With PBEsol on HSE06 geometries, we obtain for the indium–copper complex (In_Hf–Cu_i) in monoclinic hafnium(IV) oxide (space group P21/c, #14) (charge +1, spin 1/2, about C1 symmetry, nucleus: Hf with 7 O at 2.04 to 2.25 Å, 3.78 Å from the atom with the most spin) (remark: hardly checked against measurements for such a metal; the isotropic part lacks core polarization) an isotropic ¹⁷⁷Hf hyperfine coupling a of 2.91 MHz and an axial ¹⁷⁷Hf hyperfine coupling b (A∥ = a + 2b) of 0.96 MHz.
Calculations on Ag adatom on θ-TaN(0001) with 1 ML NH at the next N sites (unreacted with the surface) with r2SCAN+rVV10 (remark: this method missed its lab check; the program warned about an electronic state; the slab's magnetism may be an artefact; an idealized termination) yield a binding energy against the free atom (positive if bound) of 0.62 eV.
With hybrid DFT (HSE06), we obtain for Ag on Ge's site in diamond-cubic Ge (space group Fd-3m) (at the measured lattice, charge -2, spin 1/2, about Cs symmetry, nucleus: Ge with 4 Ge at 2.45 to 2.46 Å, 6.09 Å from the atom with the most spin, mean of 2 alike) (remark: probably depends on the cell's size; sensitive to the k-mesh; the isotropic part lacks core polarization) a principal ⁷³Ge hyperfine value (smallest in size) of -10.6 MHz, a principal ⁷³Ge hyperfine value (middle in size) of -11.0 MHz and a principal ⁷³Ge hyperfine value (largest in size) of -16.4 MHz.
Calculations on an O atom (bonded to 1 In and 2 Zn; 3.90 Å from the defect) at an O vacancy (charge +2; the missing O was bonded to 3 In and 1 Zn; nearest metals In at 2.3 Å, Zn at 2.4 Å, In at 2.7 Å, In at 2.8 Å and In at 3.0 Å) in a-InZnO (In:Zn = 2:1) with DFT (r2SCAN) (remark: such values missed their lab check; a learned potential made the glass; includes a lasting rearrangement of the glass; the sign means little, as η is near 1) yield a quadrupole coupling C_Q of ¹⁷O of 2.21 MHz and a field-gradient asymmetry η of 0.90.
Calculations on SiCl4(ads) → SiCl3(ads) + Cl(ads) on the Rh(100) surface with RPBE//rev-vdW-DF2 (remark: the saddle is mainly another motion than the bond's breaking; further bonds break past the saddle; the reactant is unbound in this method, so this means little) yield an activation barrier from the adsorbed reactant of 0.32 eV.
Calculations on an O atom (bonded to 3 Ga; 3.30 Å from the defect) at an O vacancy holding two H (charge +2; as one H on metal and a hydroxyl; the missing O was bonded to 3 Ga; nearest metals Ga at 1.8 Å, Ga at 1.8 Å, Ga at 2.5 Å, Ga at 3.3 Å and Ga at 3.4 Å) in a-GaZnO (Ga:Zn = 5:1) with LAK on r2SCAN geometries (remark: such values missed their lab check; a learned potential made the glass) yield a quadrupole coupling C_Q of ¹⁷O of 6.13 MHz.
With rev-vdW-DF2, we obtain for the reaction Cu(dmap)2* + H* → Cu(dmap)* + Hdmap* on Al-terminated θ-CuAl2(001) precovered with 16.4 H per nm² (1.83 nm² cell, Hdmap: 1-dimethylamino-2-propanol, dmap: 1-dimethylamino-2-propoxide) (remark: this method missed its lab check on clean surfaces' barriers; the barrier may be far too high, as the path may not begin at the reactant's lowest pose; the surface itself rearranges; the layer rearranges into a higher form than its reference, and a lower one may exist; may include a further rebuilding of the surface; the clean surface was searched harder than the layer; the clean surface's cell may differ in width; the clean surface's value is doubtful) an energy of the transition state less that on the clean surface, both relative to the gas of 3.10 eV.
Calculations on the reaction Hf(NMe2)4 → Hf(NMe2)3* + NMe2* (dissociative adsorption) on rutile SnO2(110), clean surface (1.29 nm² cell) with rev-vdW-DF2//r2SCAN+rVV10 (remark: r2SCAN+rVV10 missed its lab check on barriers; a higher saddle may lie on the way; an electron probably moves on adsorption; charge probably enters the slab's conduction band, so it's sensitive to the k-mesh and method; its electronic state is in doubt; sensitive to the slab's thickness; the saddle covers only a later part of the step; the surface has already gained unpaired spins) yield an activation barrier (from the adsorbed state) of 0.77 eV.
With rev-vdW-DF2, we obtain for the reaction SiHCl3* → SiHCl2* + Cl* on Ni-terminated δ-Ni2Si(100) (axes b < a < c) precovered with 5.7 Cl per nm² (1.05 nm² cell) (remark: not checked against measurements; the layer rearranges into a higher form than its reference, and a lower one may exist) a reaction energy (each species adsorbed separately) of -0.40 eV.
Calculations on antimony diffusing by the vacancy mechanism in rhodium aluminide (space group Pm-3m, #221) (starting from Sb on Rh's site and a vacancy of Rh, whose lowest pair has Sb moved to Al's site) with RPBE on r2SCAN geometries (remark: not checked against measurements; an upper bound; activation energies built on it missed their lab check) yield a migration barrier (in all three dimensions) of 2.93 eV and a top of the highest hop in which the guest moves (above the lowest guest-vacancy pair) of 0.57 eV.
With RPBE on rescaled r2SCAN geometries, we obtain for N migration by the interstitial mechanism in NiSi2 (space group Fm-3m) (remark: not checked against measurements) a migration barrier for diffusion in three dimensions (without zero-point energy) of 0.28 eV and a migration barrier for diffusion in three dimensions (with zero-point energy from r2SCAN) of 0.24 eV.
With r2SCAN on HSE06 geometries, we obtain for the chlorine–hydrogen complex (Cl_O–H_i) in monoclinic zirconium(IV) oxide (space group P21/c, #14) (charge -1, spin 1/2, on the O site with 3 Zr at a mean 2.09 Å, about C1 symmetry, nucleus: O with 4 Zr at 2.12 to 2.27 Å, 2.12 Å from the atom with the most spin) (remark: in a test radical the isotropic part was over 25% off the all-electron value) an isotropic ¹⁷O hyperfine coupling a of -2.40 MHz and an axial ¹⁷O hyperfine coupling b (A∥ = a + 2b) of -5.70 MHz.
Calculations on gaseous LaPhCl (name: chloro(phenyl)lanthanum) with ωB97M-V//ωB97X-D3(BJ) (remark: not checked against measurements) yield an adiabatic electron affinity (the anion is rearranged) of 0.97 eV.
Calculations on the band of the antisymmetric C-H stretch of CH3 bonded to Si (6 modes per cell) at the reacting site before the step O-SiMe3* + ZnEt2 → O-ZnEt* + SiMe3Et (earlier: SiMe3(NMe2) binds at O-H and loses NMe2 as HNMe2) on α-cristobalite SiO2(101) with 4.9 single silanols per nm² (1.6 nm² cell) with DFT (PBEsol) (remark: not checked against measurements; rough, from few k-points) yield an infrared intensity (per cell, summed over both in-plane directions) of 15 km/mol.
With hybrid DFT (HSE06), we obtain for cobalt substituting for titanium in anatase titanium(IV) oxide (net spin 3 μB at charge +2 and 2 μB at charge +1, in a metastable form at charge +1) (remark: the same atoms are lower as another defect; the spin is unsure) a mass-weighted displacement ΔQ between the charge states (+2/+1) of 1.69 amu^½ Å and a largest displacement of an atom between the charge states (+2/+1) of 0.10 Å.
Calculations on gaseous SbCl2(NHMe) (name: dichloro(methylamido)antimony) with binary-encounter-Bethe (BEB) theory on G0W0 levels//ωB97X-D3(BJ) (remark: not checked against measurements) yield an electron-impact ionization rate coefficient (Maxwellian electrons, kT = 2 eV) of 4.4e-16 m³/s, an electron-impact ionization rate coefficient (Maxwellian electrons, kT = 3 eV) of 3.8e-15 m³/s, an electron-impact ionization rate coefficient (Maxwellian electrons, kT = 5 eV) of 2.5e-14 m³/s and an electron-impact ionization rate coefficient (Maxwellian electrons, kT = 10 eV) of 1.3e-13 m³/s.